* monoclinic Li3BrICl (Cc, monoclinic), under biaxial strain of +1.5% in the (100) plane: DFT (r2SCAN) maximum first-shell Li–neighbour separation r_max 2.780 Å, lattice strain Δd/d_0 of the (100) planes -1.100 %
* monoclinic YLiCl4 (C2/m, monoclinic), -1% [010] uniaxial strain: HSE06+D3 maximum first-shell Li–neighbour separation r_max 2.698 Å, strain averaged over the two transverse directions 0.315 %